Compound & Symmetry & Theory & Polycrystalline transverse sound velocity [km s⁻¹] & θ$_{D}$^el [K] \\
\hline
ordered Na$_{0.5}$Li$_{0.5}$Ag$_{4}$Cl$_{5}$ & P$\bar{1}$, No. 2 & MACE-MPA-0 (machine-learned potential) & 1.121 & 135.4 \\
Hf$_{2}$ZrSn$_{3}$N$_{8}$ & C2/m, No. 12 & PET-OMat-S (machine-learned potential) & 3.446 & 478.2 \\
CsRb3Au7Sn2 & R3m & PET-OMat-S (machine-learned potential) & 1.133 & 119.5 \\
YSc3In4Al4N12 & P3m1 & DFT (PBEsol) & 4.388 & 653.8 \\